{"compound": "Ba2LaOsO6", "space_group": "C2/m", "method": "DFT-r2SCAN", "density-of-states mass of conduction electrons [m0]": 1.7, "effective density of states in the conduction band at room temperature [cm^-3]": 5.6e+19, "energy distance to the next-lowest conduction band with the same spin orientation [eV]": 0.49, "hole effective mass m_p* [m0]": 2.6, "valence band DOS mass [m0]": 3.8, "VB effective density of states at room temperature [cm^-3]": 1.9e+20}